Computed values

Crystal  Symmetry  Functional  Remark  Formation energy [eV per atom]
PdNi3GeSi3  Pm  PBEsol  -  -0.5
TiNbAl<sub>4</sub>  Amm2  PBE  -  -0.3
Ta<sub>2</sub>Ru<sub>2</sub>PtCo<sub>3</sub>  C2/m  PBE  doubtful: it includes the strain energy of another functional's geometry  -0.3
ScInGa<sub>2</sub>O<sub>6</sub>  R3  LDA  doubtful: it includes the strain energy of another functional's geometry  -2.5
TiPdGe<sub>2</sub>  Pmn2<sub>1</sub>  PBEsol  -  -0.5
bismuth tetroxide (BiO<sub>2</sub>)  I4<sub>1</sub>/amd  r2SCAN  -  -1.0
InGa<sub>3</sub>Al<sub>3</sub>Sb<sub>7</sub>  Cm  PET-OMAD-S (machine-learned potential)  -  -0.1
Hf3In2Ga3  P-6m2  PW91  -  -0.2